Computed values

formula & system & functional & remark & isotropic ³³S hyperfine coupling a [MHz] & axial ³³S hyperfine coupling b (A∥ = a + 2b) [MHz] \\
\hline
monoclinic HfO$_{2}$ & S$_{\mathrm{O}}$-Ti$_{\mathrm{Hf}}$ associate, charge +1, spin 1/2, on the O site with 3 Hf at a mean 2.08 Å, about C1 symmetry, nucleus: S with 1 O at 2.27 Å, 1 Ti at 2.32 Å and 3 Hf at 2.49 to 2.87 Å, part of the defect and with the most spin & DD-PBE0 on HSE06 geometries & this charge is never the stable one; the isotropic part lacks core polarization & 39.3 & 52.5 \\